Mg2Y3Zn (space group P-3m1) by DFT-PBEsol => formation energy -0.16 eV per atom
InGaS2 (space group R3m) by HSE06+D3(BJ) => formation energy -0.75 eV per atom
LaRuSn (space group P4/nmm) by DFT-PBEsol => formation energy -0.53 eV per atom
ZnHg2Pb3S6 (space group P3m1) by DFT (LDA) => formation energy -0.36 eV per atom
ordered Rb0.75K0.25H (space group Pm-3m) by DFT-r2SCAN => formation energy -0.26 eV per atom
Zr3Te2 (space group I4/mmm) by PET-OMAD-S (machine-learned potential) (remark: doubtful: it includes the strain energy of another functional's geometry) => formation energy -0.74 eV per atom
In3BSbAs3 (space group R3m) by optB86b-vdW (remark: doubtful: it includes the strain energy of another functional's geometry) => formation energy 0.06 eV per atom
ordered Sr2Sb0.5As0.5 (space group Cmcm) by GAM => formation energy -0.48 eV per atom